Computed values

## F-terminated monoclinic HfO2(001) (7.6 bridging F/nm²), surface Hf atom (bonded to 5 O and 2 F, and to N of the adsorbate; 1.3 Å below the adsorbate-free surface's top heavy atom) beside intact adsorbed N2H4, areal coverage of 0.95 per square nanometer
r2SCAN+rVV10 results
remark: one of several forms of this termination; the surface is metastable, as it has a lower form
shortest bond length Hf-O: 1.99 Å
longest bond length Hf-O: 2.37 Å
bond length Hf-F: 2.16 Å
bond length Hf-N (to the adsorbate): 2.46 Å